Calculated properties

| Compound | Space group | System | Method | Conduction-electron plasma energy [eV] |
|---|---|---|---|---|
| Ti8O5N3F8 | P4/mmm | wavelength: 555, thickness: 200 | PBEsol, from the optical spectrum | 3.68 |
| LiMg4HgSi | P4/mmm | - | r2SCAN, from the optical spectrum | 4.12 |
| AsSe2 | P-3m1 | - | r2SCAN, from the optical spectrum | 4.40 |
| Co3NiSi4 | R3 | - | r2SCAN, from the optical spectrum | 3.19 |